First-principles data

C16H26Cl2CoN2O2 (P-1, #2) was studied in r²SCAN+rVV10, where its formation energy equals -0.27 eV per atom.
Tl2HgPaI6 (R3, #146) was studied in r²SCAN+rVV10, where its magnetisation equals 0.025 T.
Ga2TeSeS (Cc, #9) was studied in r²SCAN+rVV10, where its bulk modulus equals 33 GPa.
K3Y3ZrS8 (R-3m, #166) was studied in r²SCAN+rVV10, where its volume equals 26.5 Å³ per atom.
NbV2Ga2 (C2/m) was studied in r²SCAN, where its reflectance (450 nm) equals 54 %, its reflectance (550 nm) equals 54 %, its reflectance (633 nm) equals 54 % and its reflectance (650 nm) equals 54 %.
Within r²SCAN+U, MgMnSbO6 (P-31c, #163) is found to have a states at Fermi level with spin-orbit coupling of 0.48 per eV per atom.
Within r²SCAN+rVV10, Tl2PbI2Br2 (I4/mmm, #139) is found to have a hole mass (in the ab plane) of 0.22 m_e and a hole mass (along c) of 1.6 m_e.
Within r²SCAN, La3TiIn12 (P4/mmm, #123) is found to have a mean Bader charge (La) of 1.22 e, a mean Bader charge (Ti) of 1.01 e and a mean Bader charge (In) of -0.39 e.
RaLaMgRuO6 (I-4, #82) was studied in r²SCAN shifted to the HSE06 gap, where its refractive index at long wavelengths equals 2.31, its electronic permittivity equals 5.35, its refractive index at 589 nm equals 2.47, its birefringence at long wavelengths equals 0.020, its birefringence at 589 nm equals 0.042 and its onset of direct absorption at 1 per μm equals 2.71 eV.
The 119Sn nuclear gamma resonance (NGR) spectrum of CaPd3Sn (Cmcm, #63) was studied in r²SCAN, where its isomer shift against CaSnO3 or SnO2 (Sn) equals 1.79 mm/s, its quadrupole splitting (Sn) equals 1.29 mm/s, its field gradient Vzz (Sn) equals -15.0 ×10²¹ V/m² and its field gradient's asymmetry (Sn) equals 0.47.
PdNpBr6 (C2/m, #12) was studied in r²SCAN+rVV10, where its mean Bader charge (Pd) equals 0.51 e, its mean Bader charge (Np) equals 2.10 e and its mean Bader charge (Br) equals -0.44 e.
Within r²SCAN, Cs2Cu3HgF12 (C2/m) is found to have a formation energy of -2.09 eV per atom.
Within r²SCAN+U, CaCuTeO5 (C2/c) is found to have a field gradient Vzz (Ca) of 5.55 ×10²¹ V/m², a field gradient's asymmetry (Ca) of 0.22, a quadrupole coupling size (Ca) of 5.47 MHz, a highest NQR line (Ca) of 1.17 MHz, a field gradient Vzz (Cu) of -18.9 ×10²¹ V/m² and a field gradient's asymmetry (Cu) of 0.11.
Within r²SCAN+rVV10, CsPuBr5 (P-1) is found to have a nearest neighbours (Pu–Br) of 2.70 Å and a nearest neighbours (Cs–Br) of 3.77 Å.
Within r²SCAN, AgPdO2 (C2/m, #12) is found to have an electron mass (at 16° from a) of 0.31 m_e, an electron mass (at 16° from the normal to the ab plane) of 0.63 m_e and an electron mass (along b) of 0.81 m_e.
SrNp2F11 (Ibam) was studied in r²SCAN, where its volume equals 18.0 Å³ per atom.
K2MnCr2S6 (C2/m, #12) was studied in r²SCAN, where its other spins edge below the valence band top equals 0.11 eV and its other spins edge above the conduction band bottom equals 0.43 eV.
LaAu2Ga3 (P6/mmm, #191) was studied in r²SCAN, where its electrons per atom (filled shells, La 5d) equals 2.1, its band centre from the Fermi level (filled shells, La 5d) equals -2.89 eV, its electrons per atom (filled shells, La 4f) equals 0.2, its band centre from the Fermi level (filled shells, La 4f) equals -1.90 eV, its electrons per atom (filled shells, Au 5d) equals 9.5 and its band centre from the Fermi level (filled shells, Au 5d) equals -5.52 eV.
Sr2Pa(SH)S4 (Cmc21, #36) was studied in r²SCAN, where its distance to the next valence band equals 0.00 eV.
Within r²SCAN, CaLa2Sc (P4/mmm, #123) is found to have a plasma frequency of 2.85 eV, a rms Fermi velocity of 3.09 ×10⁵ m/s, a resistivity times mean free path of 20.4 ×10⁻¹⁶ Ω m², a lowest plasma frequency of 2.81 eV, a highest plasma frequency of 2.93 eV and a resistivity times mean free path along best axis of 19.7 ×10⁻¹⁶ Ω m².
Within r²SCAN, Ba2SrTi2O7 (I4/mmm) is found to have a gap slope with pressure of 13.7 meV/GPa, a calculated gap slope with log volume of -1.80 eV, a calculated least direct gap slope with log volume of -1.05 eV and a hydrostatic bulk modulus of 131 GPa.
Within r²SCAN, Ca2TiNbN4 (P2/m) is found to have an interband ε2 (0.5 eV) of 3.2, an interband ε2 (0.75 eV) of 0.76, an interband ε2 (1 eV) of 0.23, an interband ε2 (1.25 eV) of 0.25, an interband ε2 (1.5 eV) of 0.55 and an interband ε2 (2 eV) of 2.4.
Within HSE06, Pd7As2Te (I4/mmm) is found to have a calculated band gap of 0.00 eV.
C17H23NO4 (P1, #1) was studied in r²SCAN+rVV10, where its formation energy equals -0.20 eV per atom.
Within r²SCAN shifted to the HSE06 gap, BaMgAsH (P3m1) is found to have a refractive index at 589 nm (across c) of 3.02 and a refractive index at 589 nm (along c) of 2.91.
KSrAsO4 (P212121, #19) was studied in r²SCAN, where its energy above hull equals 0.0 meV/atom, its cohesive energy equals 4.72 eV/atom and its density equals 4.12 g/cm³.
ZrCrAl6 (P4/mmm, #123) was studied in r²SCAN, where its plasma frequency equals 4.21 eV, its rms Fermi velocity equals 5.73 ×10⁵ m/s, its resistivity times mean free path equals 17.0 ×10⁻¹⁶ Ω m², its lowest plasma frequency equals 3.48 eV, its highest plasma frequency equals 4.53 eV and its resistivity times mean free path along best axis equals 15.1 ×10⁻¹⁶ Ω m².
Within HSE06, KVI4 (P-1) is found to have a calculated least direct gap of 1.64 eV and a calculated band gap with spin-orbit coupling of 1.22 eV.
Within r²SCAN, MnPt12Cu3 (P4/mmm, #123) is found to have a magnetic moment of 0.30 μB per atom.
Within r²SCAN, Ca8Ag2In (Cm, #8) is found to have an elastic constant (C44) of 17.2 GPa, an elastic constant (C55) of 8.0 GPa, an elastic constant (C66) of 14.2 GPa, an elastic constant (C15) of -2.9 GPa, an elastic constant (C25) of 0.8 GPa and an elastic constant (C35) of -2.0 GPa.
Ir2InSi (P2/m, #10) was studied in r²SCAN, where its interband ε2 (3 eV) equals 14 and its interband ε2 (5 eV) equals 10.
C12H8N4Nd2O14 (C2/c, #15) was studied in r²SCAN+rVV10 (remark: 4f levels left out), where its energy above hull equals 116 meV/atom and its density equals 2.60 g/cm³.